LAK run on tetragonal ordered Sc0.6Al0.4N [No. 139] finished: calculated band-gap energy = 0.74 eV
RPBE run on rhombohedral ordered AgTa0.5Nb0.5O3 [No. 146] finished: calculated band-gap energy = 2.23 eV
PBE run on tetragonal Al2HfO6Pb [No. 123] finished: calculated band-gap energy = 2.21 eV
HSE06@PBE run on SnSi3O8 [Fmm2], on the lattice of GeSi3O8 finished: calculated band-gap energy = 5.23 eV